Calculated properties

When an N atom (bonded to H and 2 C, and to Zn of the surface; donating an H bond to O) of intact adsorbed HNMe2 on (0001) face of wurtzite-structure ZnO after hydroxylation, carrying 5.6 OH bridges per nm² (adsorbate coverage of 0.92 per nm²) is calculated with r²SCAN+rVV10 (remark: the slab has an unscreened polarization field; a bond of the surface opens), the N–H bond length is 1.04 Å, the N–C bond length is 1.46 Å, the N–Zn(surf) bond length is 2.11 Å, the donated H-bond length (H···O) is 1.74 Å and the height relative to the topmost heavy atom of the surface before adsorption is 0.8 Å.

We ran r²SCAN+rVV10 on an N atom (in C6H20AlN3; bonded to H, 2 C and Al; donating an H bond to O; N-C 1.48 Å, N-Al 1.99 Å) of reacted Al(NMe2)3 (turned into C6H20AlN3 (with H2 from the slab, on O)) on α-SiO<sub>2</sub>(0001) (quartz) with 9.7 geminal Si–OH groups per nm² (adsorbate coverage of 0.70 per nm²) (remark: other products may be lower) and found that its N–H bond length is 1.05 Å, its donated H-bond length (H···O) is 1.73 Å and its height relative to the topmost heavy atom of the surface before adsorption is 2.3 Å.